At the DFT (PBE) level, alpha-NaAlO2 (R-3m) (+2.4% biaxial strain in the (0001) plane) shows a directionally averaged hole effective mass (harmonic mean) of 2.173 m₀, an elastic strain energy of 12.66 meV per atom and a ⟨σ∥⟩ (tension positive) of 8.514 GPa.
At the PBE+U level, glaserite-type K3ScV2O8 shows a heat of formation of -2.7 eV per atom.
At the DFT (PBE) level, ordered Sn0.5Ge0.25Si0.25 (P3m1) (+1% uniaxial strain along [0001]) (remark: doubtful) shows an elastic strain energy of 0.744 meV per atom.
According to DFT (r2SCAN), Ag3SCl (R3) has a heat of formation of -0.3 eV per atom.
According to DFT (PBEsol), Ba3LaSi8 (Cmmm) (on the lattice of Ba3SrSi8) has a density of states N(E) averaged over approximately EF ± 0.4 eV of 0.522 states/eV per atom.
At the SevenNet-0+D3(BJ) (machine-learned potential) level, ordered Cd0.25Zn0.75S0.5Se0.5 (Cmm2) (+1.6% biaxial strain in the (100) plane) shows an atomic volume of 23 A^3/atom.
At the DFT (PBEsol) level, hcp Pt (P63/mmc) shows a mean carrier speed at the Fermi energy of 3.653 10⁵ m/s.
According to DFT (PBEsol), Co3ZnF8 (P2/m) (-1.5% uniaxial strain along [010]) has a highest spin moment of any atom of 2.629 μB.